| Formula | Symmetry | Case | Functional | Remark | Result | lab value |
|---|---|---|---|---|---|---|
| rhombohedral ordered Cs$_2$Na$_{0.5}$Li$_{0.5}$CoF$_6$ | R3m, no. 160 | - | r2SCAN | - | ΔE$_f$ -2.77 eV atom⁻¹ | - |
| monoclinic Ti$_2$Sc$_2$O$_7$ | C2/m, no. 12 | lead substituting for scandium, 25% Pb | PBEsol | doubtful: the moment doesn't fit the electron count, so bands are partly filled on this k-mesh | net magnetic moment of the simulation cell (spin only) 0.656 Bohr magnetons; largest single-site spin moment (m$_{max}$) 0.086 Bohr magnetons | - |
| Ta2WMoAl12 | Pmmm | neutral Al vacancy (site 6 of 6), 32-atom cell | PBEsol | - | mean radial shift ⟨Δr⟩ of the defect's first neighbours (negative if inward) -0.057 Å; maximum host-atom displacement Δr$_{max}$ 0.145 Å | - |
| ThPt2Si2 | P4/nmm | (100) surface, 4.3 Å film | LDA | - | calculated bandgap 0.00 eV | - |
| hexagonal FeLiN | P6$_3$mc, no. 186 | - | PET-OMat-S (machine-learned potential) | - | V/N 10.7 A^3/atom | - |
| monoclinic BiSb$_3$Se$_4$Te$_2$ | Pm, no. 6 | - | PET-MAD-S 1.6+D3(BJ) (machine-learned potential) | - | VRH shear modulus G 18.82 GPa; aggregate Young's modulus Y (VRH) 47.75 GPa; Hill-averaged Poisson ratio 0.269 | - |
| osbornite (titanium nitride) | - | (110) face, 8.9 Å film | PBEsol | - | work function 3.13 eV | TiN (Fm-3m): work function = 3.75 eV |
| cubic Co$_4$NbTi | F$\bar{4}$3m, no. 216 | - | optB88-vdW | doubtful | largest single-site spin moment (m$_{max}$) 0.001 Bohr magnetons | - |
| rhombohedral GeSb$_2$S$_2$Te$_2$ | R3m, no. 160 | nanosheet, 1 layer | HSE06 | - | calculated bandgap 0.29 eV | - |
| rhombohedral graphite (C) | R-3m | sheet, 4 layers | rev-vdW-DF2 | - | average nearest-neighbor distance 1.423 Å | - |
| orthorhombic SnGe$_2$N$_4$ | Imma, no. 74 | carbon substituting for nitrogen (next to 3 Ge and 1 Sn), 1 in 16 | HSE06 | doubtful: the step to a band edge, which was taken from another method's bands, may not hold here | calculated HOMO-LUMO energy gap ΔE$_{HL}$ 0.000 eV | - |
| trigonal ordered W$_{0.75}$Mo$_{0.25}$S$_{0.25}$Se$_{1.75}$ | P3m1, no. 156 | neutral selenium vacancy (site 2 of 7), 36-atom cell | PBE+D3(BJ) | - | calculated largest gap near E$_F$ 0.491 eV; calculated HOMO-LUMO energy gap ΔE$_{HL}$ 0.491 eV | - |